| Formula | Method | Remark | Result |
|---|---|---|---|
| Cu (001)/NiSi (210) interface | r²SCAN+rVV10 | - | work of separation 3.07 J/m²; work of adhesion (at most twice the metal's surface energy) 3.07 J/m²; contact angle 59 degrees; spacing 1.52 Å |
| LiAlP₂S₆ in bilayer form | r²SCAN+rVV10 | - | normal stiffness 44.8 GPa/nm; shear stiffness 13.9 GPa/nm; gap between the layers' outermost nuclei 2.929 Å |
| crystalline Ta₃Hf/a-ZrO₂ interface, interfacial oxygen 4.5 nm⁻² | r2SCAN | a learned potential made the glass | work function of the parted electrode 4.436 eV; unrelaxed work of separation 3.395 J/m² |
| P4/mmm PdHg(101) on P42/mnm TiO2(110) | r²SCAN+rVV10 with HSE06 band edges | this method failed a lab check: a barrier's change between two metals on one substrate | electron barrier 0.52 eV; hole barrier 2.85 eV |
| Fm-3m TbAs(100) on F-43m AlAs(110) | r²SCAN+rVV10 | - | shortest distance across 2.52 Å; interface dipole -0.30 eV |
| SiS₂ (010)/InGa₃N₄ (010) [wurtzite (11-20)] junction | r²SCAN+rVV10 with HSE06 band edges | - | valence offset (film less substrate) -1.58 eV; conduction offset (film less substrate) 0.11 eV |
| HgCdTe₂ (001) [zincblende (100)]/Ge (100) junction | r²SCAN+rVV10 with HSE06 band edges | - | valence offset (film less substrate) -0.72 eV; conduction offset (film less substrate) -0.96 eV |
| InGaP₂ (001) with a VNi₂Ga overlayer | r2SCAN | - | interface energy 0.00 J/m² |